Within LAK on r2SCAN geometries, an O atom (bonded to 2 In and 1 Ga at 1.82 to 2.14 Å) in low-density amorphous structure of InGaZnO4 at 5.24 grams per cubic centimetre (defect-free quenched configuration #4) (remark: such values missed their lab check; a learned potential made the glass) is found to have a ¹⁷O QCC (C_Q) of 4.43 MHz.